When Pt_Mg in rock-salt magnesium oxide (charge +1, spin 1/2, about D4h symmetry, nucleus: Mg with 6 O at 2.07 to 2.15 Å, 3.01 Å from the atom with the most spin, mean of 8 alike) is calculated with DD-PBE0 on HSE06 geometries, the quadrupole coupling eQVzz/h of ²⁵Mg is 2.30 MHz and the net spin on the atom (in its Voronoi cell) is -0.002 electrons.